VN deposited on BeTe (110) was studied in r2SCAN with HSE06 band edges (remark: this method failed a lab check: a barrier's change between two contacts on one III–V crystal; this method failed a lab check: a barrier's change between two nitrides or other such compounds on Si or Ge), where its electron barrier equals 1.95 eV and its hole barrier equals 0.46 eV.
an InBi (001)/GeAsSe (001) stack was studied in r2SCAN+rVV10 with HSE06 band edges (remark: this method failed a lab check: a barrier's change between two metals on one substrate), where its electron barrier equals 1.01 eV and its hole barrier equals 1.27 eV.
RhBi deposited on 6H-SiC (000-1) was studied in r2SCAN with HSE06 band edges (remark: this method failed its lab check), where its electron barrier equals 1.13 eV and its hole barrier equals 1.77 eV.
monolayer SnS contacted by Td-MoTe2 was studied in r2SCAN+rVV10 with HSE06 band edges (remark: this method failed a lab check: a barrier's change between two contacts, against spectra), where its electron barrier equals 1.587 eV and its hole barrier equals 0.551 eV.
Within r2SCAN with HSE06 band edges, Y3Si5 deposited on Si (100), with As segregated at the interface (remark: this method failed its lab check) is found to have an electron barrier of 0.49 eV and a hole barrier of 0.63 eV.
Within r2SCAN with HSE06 band edges, Zr3Si2 deposited on Si (100), with N segregated at the interface (remark: this method failed its lab check) is found to have an electron barrier of 0.19 eV and a hole barrier of 0.93 eV.
Within r2SCAN+rVV10 with HSE06 band edges, NiAl (110) on Na2O (110) is found to have an electron barrier of 0.21 eV.
IrSi deposited on Si (100), with Mg segregated at the interface was studied in r2SCAN with HSE06 band edges (remark: this method failed its lab check), where its electron barrier equals 0.65 eV and its hole barrier equals 0.47 eV.